Calculated properties

r2SCAN meta-GGA run on Co3Ni2Pt [C2] finished: E_compound − E_competing phases = 39 meV per atom, cohesive energy Ec = 4.91 eV per atom, total density of states (TDOS) at EF = 0.71 per eV per atom
r2SCAN meta-GGA run on Zr11C8 [C2/m] finished: cell volume per atom = 16 Å³ per atom
r2SCAN+rVV10 run on SnOF2 [Pnma] finished: shear modulus G = 22 GPa, Young modulus = 54 GPa
r2SCAN+rVV10 run on CsIrGa4Ge2 [P4/mmm] finished: cell volume per atom = 23 Å³ per atom
r2SCAN meta-GGA run on Pt7Zn [Fm-3m] finished: crystallographic density Dx = 19.75 g/cc, E_compound − E_competing phases = -10 meV per atom, cohesive energy Ec = 5.36 eV per atom, total density of states (TDOS) at EF = 1.16 per eV per atom
r2SCAN meta-GGA run on Mo10Ru15Ir14Zn21 [C2/m] finished: cell volume per atom = 14 Å³ per atom
r2SCAN+rVV10 run on KNaSr3Ir8Si8 [Cmmm] finished: E_form = -0.8 eV per atom
r2SCAN+D4 run on diyttrium tritelluride [C2/m] finished: shear modulus G = 15 GPa, Young modulus = 38 GPa